Calculated properties

Compound, Symmetry, Method, Remark, ΔE_mix vs. Fm-3m PbSe and Fm-3m ZnSe [meV per atom]
Zn3PbSe4, Pm-3m, LDA, doubtful: the cell and its end members may not have kept one structure, 109.2
cubic Pb3ZnSe4, Pm-3m, PBEsol, doubtful: the cell and its end members may not have kept one structure, 107.0